Computed values

Compound  Symmetry  Case  measured  Method  Remark  Result
InAl3P4  P-43m, #215  Sr-on-In substitution, chemically ordered alloy  -  DD-RSH-CAM  a charge may not be stable; this method missed its lab check  ε(3+/2+) − Ev 0.09 eV; Ec − ε(3+/2+) 2.46 eV
hydroxylated β-Ga2O3(010), with 5.8 terminal OH and 5.8 bridging OH per nm²  -  N atom (in C9H17N2Zr; bonded to 2 C and Zr, and to Ga of the surface) of the adsorbed product of the step O-H* + ZrCp(NMe2)3 → O-Zr(C5H5)(NMe2)2* + HNMe2, coverage 0.73 per nm²  -  r2SCAN ΔSCF on r2SCAN+rVV10 geometries  its lab check passed, but had no case like this; the product may have lower forms  N 1s core ionization energy (relative to the vacuum level of the surface with no adsorbate, calibrated using one experimental peak) 402.86 eV
N2H4* on rutile TiO2(110) fluorinated with 5.2 on-top and 5.2 bridging F per nm²  -  associative (non-dissociative) adsorption at 0.87 nm⁻²  -  RPBE-D3//r2SCAN+rVV10  not checked against measurements; depends on the slab's thickness; the surface is metastable, as it has a lower form  adsorption energy E_ads (negative = exothermic) -1.00 eV
Ir(111), with a quarter layer of O in fcc hollows (2×2)  -  surface O atom (bonded to Ir, and to W of the adsorbate; 0.8 Å above the adsorbate-free surface's top heavy atom) beside reacted WOCl4 (split into Cl3OW (on Ir and O) and Cl (on Ir)), coverage 0.98 per nm²  -  r2SCAN+rVV10  other products may be lower  length of the O–Ir bond 2.04 Å; surface–adsorbate O–W bond length 1.78 Å
amorphous indium-gallium oxide (1:1 In:Ga)  -  O atom (bonded to 4 Ga; 2.84 Å from the defect) at an O vacancy holding one H (charge +1; as H on metal; the missing O was bonded to 1 In and 2 Ga; nearest metals Ga at 1.9 Å, Ga at 1.9 Å, In at 2.4 Å, In at 3.4 Å and Ga at 3.5 Å)  -  r²SCAN  not checked against measurements; a learned potential made the glass; without the cell's charged background, about 0.2 eV higher per unit of positive charge; with the core hole its sign may differ  initial-state O 1s binding energy relative to the average for oxygen in the defect-free film 0.71 eV; initial-state contribution to the O 1s binding energy shift, referenced to the same atom with no defect present 0.15 eV
homogeneous gas reaction in which ReF6 and SiH2Cl2 swap ligands to yield ReHF5 and SiHCl2F  -  -  -  ωB97X-D3(BJ)  -  d(Re–H) of the new bond in the first product 1.64 Å; MBO(Re–H) for the new bond in the first product 0.95; Hirshfeld charge q(Re) in the first product 0.83 e; length of the new silicon–fluorine bond in the second reaction product 1.59 Å; second-product Mayer bond order for the newly created Si–F bond 1.15; Si Hirshfeld charge (product 2) 0.43 e
SiO2-covered Si3N4  -  N atom (bonded to 2 Si at 1.62 to 1.65 Å with an angle of 132°; 3.8 Å from the defect's centre; 2.6 Å into the amorphous Si3N4 from the interface) at a Si dangling bond (backed by two N and one O) with As in place of the Si (charge -2; at the interface) in a stack  -  HSE06  one small model of the interface  q_IAO(N) in the ground state -1.18 e
a single Ru adatom at an A step (with a square microfacet) of Re(0001)  -  -  -  transition-state theory on PBEsol with r2SCAN+rVV10's prefactor  the same calculation in r2SCAN+rVV10 missed its lab check on barriers; the prefactor is assumed, and may be tenfold off  single-path rate of adatom descent at the step via atomic exchange at 25 °C 0.52 s⁻¹; single-path rate of adatom descent at the step via atomic exchange at 100 °C 200 s⁻¹; single-path rate of adatom descent at the step via atomic exchange at 250 °C 190000 s⁻¹; single-path rate of adatom descent at the step via atomic exchange at 400 °C 8.2e+06 s⁻¹
α-TeO2  P41212  interstitial Au  -  r²SCAN  a lower state may be missing; the spin is unsure  number of unpaired electrons (q = +3) 0.0; number of unpaired electrons (q = +2) 1; number of unpaired electrons (q = +1) 0.0; number of unpaired electrons (q = -1) 0.0; μ_Au in the PAW sphere at defect charge state q = +2 0.37 μ_B
aqueous-phase oxidation of Ga(OH)2(H2O)-PH2 (a model cluster for GaP) with H2O2 at the Ga-P bond  -  with 2 extra water molecules treated explicitly, 1 mol L⁻¹ etchant, oxidation via a multistep mechanism  -  r2SCAN-D4/SMD//B3LYP-D4  this method missed its lab check; the change with temperature is unreliable; the metal has fewer neighbors than in many solids, so may react far more easily than its film; the metal may hold too few waters; ωB97M-V's barriers on metals are below measured ones  log10 of the pseudo-first-order Eyring rate constant per bond in s⁻¹ at 80 °C and 1 mol/L etchant 4.5
gaseous TaCl3(OiPr)2  -  name: trichlorodiisopropoxotantalum  -  G0W0@ωB97X-D3(BJ)//ωB97X-D3(BJ)  not checked against measurements  EB of occupied level 13 (numbered from the HOMO, degenerate levels grouped) 13.6 eV; EB of occupied level 14 (numbered from the HOMO, degenerate levels grouped) 13.9 eV; EB of occupied level 15 (numbered from the HOMO, degenerate levels grouped) 14.0 eV; EB of occupied level 16 (numbered from the HOMO, degenerate levels grouped) 14.3 eV; EB of occupied level 17 (numbered from the HOMO, degenerate levels grouped) 14.3 eV; EB of occupied level 18 (numbered from the HOMO, degenerate levels grouped) 15.5 eV
aluminum nitride  -  Ni-on-Al substitution, charge -2, spin 1/2, about Cs symmetry, nucleus: N with 3 Al at 1.82 Å and 1 Ni at 2.06 Å, 2.06 Å from the atom with the most spin  -  PBEsol on HSE06 geometries  -  isotropic ¹⁴N hfcc 6.72 MHz; ¹⁴N dipolar HFCC A_dip (A∥ = A_iso + 2A_dip) 2.82 MHz; ¹⁴N NQCC 0.88 MHz; net spin within the atom's Voronoi cell 0.047 electrons
diamond-cubic Ge  Fd-3m  Fe on Ge's site, at the measured lattice, charge -2, spin 2, about D2d symmetry, nucleus: Ge with 4 Ge at 2.45 Å, 7.99 Å from the atom with the most spin, mean of 8 alike  -  DD-PBE0 on HSE06 geometries  the isotropic part lacks core polarization  isotropic ⁷³Ge hyperfine constant -1.35 MHz; uniaxial part (A∥ − A_iso)/2 of the Ge-73 hyperfine tensor -0.08 MHz
cobalt(40-43) surface  P63/mmc, #194  miscut from (10-11), no reconstruction, short first interlayer spacing on the terrace, lowest-energy step-edge termination (PBEsol), minimum coordination number 8 at Co  Co (phase not stated): work function = 5 eV (clean surface in vacuum)  RPBE on rescaled PBEsol geometries  not checked against measurements  work function Φ 4.57 eV
normal spinel magnesium aluminate  -  Pt-on-Mg substitution  -  r²SCAN  -  minimum Pt–O interatomic distance in charge state +3 1.89 Å; off-centre displacement of the Pt atom at charge +3 0.55 Å; minimum Pt–O interatomic distance in charge state +2 1.90 Å; off-centre displacement of the Pt atom at charge +2 0.22 Å; minimum Pt–O interatomic distance in charge state 0 2.03 Å; off-centre displacement of the Pt atom at charge 0 0.22 Å
(100) ScF3 at the fivefold site  -  reaction Sc* + F* + Hdmae(g) → Sc(dmae)* + HF(g) (dmae = 2-dimethylaminoethoxide) at a top Sc atom (originally bonded to 5 F), cell area 1.62 nm²  -  HSE06-D3(BJ)//r2SCAN+rVV10  not checked against measurements; includes a rearrangement of the surface  reaction energy ΔE for taking up the ligand -0.74 eV
interstitial hydrogen in amorphous tin zinc oxide (Sn:Zn = 1:2)  -  charge -1, H bonded to an O whose neighbours are Zn at 2.06 Å, Zn at 2.09 Å, Sn at 2.41 Å, next O at 2.05 Å from the H  -  r²SCAN  a learned potential made the glass; this method's wavenumbers just missed their lab check  O-H stretching frequency in the harmonic approximation 3548 cm^-1; O–H distance 0.976 Å; Bader charge on H 0.60 e
gaseous CuF  -  name: copper monofluoride  -  binary-encounter-Bethe (BEB) theory on G0W0 levels//ωB97X-D3(BJ)  not checked against measurements  total cross section for ionization by electron impact at 12 eV 0.162 Å²; total cross section for ionization by electron impact at 15 eV 0.720 Å²; total cross section for ionization by electron impact at 20 eV 1.68 Å²; total cross section for ionization by electron impact at 30 eV 3.01 Å²; total cross section for ionization by electron impact at 50 eV 4.41 Å²; total cross section for ionization by electron impact at 70 eV 5.03 Å²
reaction chd* → cyclo[CH2CHCHCHCHCH]* + H* on Rh(111) precovered with 1.9 (EtCp) per nm²  -  1.57 nm² cell, chd: 1,3-cyclohexadiene  -  r2SCAN+rVV10//rev-vdW-DF2  the same calculation in rev-vdW-DF2 missed its lab check on clean surfaces' barriers; the slab's lower magnetic state isn't used  activation barrier relative to the adsorbed reactant 0.30 eV
non-polar orthorhombic (Pbcn) ZrO2 with Se on 3.12% of the anion sites  -  Zr32O62Se2 supercell, cell shape and volume relaxed to zero stress  -  r2SCAN+rVV10  -  volume per cation site 37.42 Å3
gaseous Pt(OH)(hfac)  -  name: (hexafluoroacetylacetonato)(hydroxo)platinum  -  binary-encounter-Bethe (BEB) theory on Hartree-Fock orbitals with an ωB97M-V threshold  not checked against measurements  peak electron-impact TICS 21.7 Å²; electron energy at the peak of the ionisation cross section 106 eV
β-phase Ga2O3 (C2/m) doped on Ga sites to La/(La + Ga) = 1.67 at.% (6.3×10²⁰ La atoms/cm³)  -  neutral impurity under periodic boundary conditions, site surrounded by 6 O, cell held at the undoped r2SCAN lattice, without spin-orbit coupling  -  r²SCAN  not checked against measurements  number of free carriers each dopant contributes to the host bands 0.00
gallium nitride  -  H-Sn pair (H_i–Sn_Ga), charge +1, spin 1/2, about Cs symmetry, nucleus: N with 3 Ga at 1.95 to 1.96 Å and 1 Sn at 2.07 Å, 2.07 Å from the atom with the most spin, mean of 2 alike  -  r2SCAN on HSE06 geometries  this charge is never the stable one  ¹⁴N NQCC 0.57 MHz; net spin within the atom's Voronoi cell 0.099 electrons
reaction 2 Ni(acac)2(g) + 13/2 [AlH(CH3)2]2(g) → Ni2Al3(s) + 4 Al(acac)(CH3)2(g) + 6 Al(CH3)3(g) + 13/2 H2(g)  -  acac: acetylacetonate  -  CCSD(T) with measured sublimation enthalpies and rev-vdW-DF2's formation energy of the solid  -  reaction enthalpy ΔH at T = 298 K -7.95 eV